Simulation summary

shorted FeCAP made of (001)-oriented Pca21 Hf$_{0.5}$Zr$_{0.5}$O$_{2}$ and W(110) electrodes, 8-cation-plane film, ordered cation arrangement, bcc W electrodes strained in-plane to match the film, sharp interfaces, single domain, P referenced to the cubic fluorite phase and pointing up, H interstitial between cation planes 7 and 8 counted from the bottom, 1 per 79 Å², charge-neutral supercell; PBEsol on r²SCAN+rVV10 geometries (remark: not checked against measurements); energy to add one H relative to H$_{2}$ at 0 K, uncorrected: 0.60 eV
a shorted capacitor of wurtzite Al0.67Sc0.33N (0001) between Pt(111) electrodes, 8 cation planes thick, ordered alloy with zigzag chains of the rarer cation, fcc Pt strained to fit the film, abrupt single-domain model, polarized from bottom to top, with one added H atom in the layer of cation plane 3 from the bottom, one per 55 Å², neutral cell; PBEsol with a finer k-mesh on r²SCAN+rVV10 geometries (remark: not checked against measurements); energy to add one H relative to H$_{2}$ at 0 K, uncorrected: 0.35 eV
a shorted capacitor of wurtzite Al0.67Sc0.33N (0001) between Ti-ended TiN(111) electrodes, 8 cation planes thick, ordered alloy with zigzag chains of the rarer cation, rock-salt TiN strained to fit the film, abrupt single-domain model, polarized from bottom to top, with one added H atom in the layer of cation plane 2 from the bottom, one per 55 Å², neutral cell; PBEsol on r²SCAN+rVV10 geometries (remark: not checked against measurements; the electrode is strained by up to 5.6%); energy to add one H relative to H$_{2}$ at 0 K, uncorrected: 1.48 eV